Calculated properties

triclinic Ba<sub>7</sub>GdKO<sub>32</sub>Sr<sub>7</sub> [P1] was studied in DFT-HSE06, where its calculated least direct gap equals 4.74 eV.
Measurements on As2GeZn (chalcopyrite, I-42d) find a band gap of 1.15 eV (300 K) and a band gap of 1.15 eV (at Γ). orthorhombic As<sub>2</sub>GeZn [Pmc2<sub>1</sub>] was studied in DFT-HSE06, where its calculated least direct gap equals 0.40 eV and its calculated band gap with spin-orbit coupling equals 0.35 eV.
Within HSEsol, Na2Li2Mg2Sn6B9N9Se16 [P-6m2] is found to have a calculated least direct gap of 1.37 eV, a density of 4.38 g/cm³ and an energy above competing phases of 18 meV/atom.
Within DFT-HSE06, In5As4P [Cm] is found to have a calculated least direct gap of 0.53 eV and a calculated band gap with spin-orbit coupling of 0.43 eV.
rhombohedral Hf<sub>3</sub>Li<sub>2</sub>Mg<sub>2</sub>N<sub>6</sub> [R-3m] was studied in DFT-HSE06, where its calculated least direct gap equals 3.30 eV and its calculated band gap with spin-orbit coupling equals 2.36 eV.
Within DFT-HSE06, monoclinic BaP<sub>6</sub>Pt<sub>4</sub> [C2/c] is found to have a calculated least direct gap of 1.14 eV and a calculated band gap with spin-orbit coupling of 1.04 eV.
monoclinic CdCu<sub>2</sub>SSe<sub>3</sub>Sn [Cm] was studied in DFT-HSE06, where its calculated least direct gap equals 0.76 eV.
Within r2SCAN+U, rhombohedral Li<sub>2</sub>Mo<sub>2</sub>O<sub>8</sub>Zn [R3] is found to have a calculated least direct gap of 4.60 eV.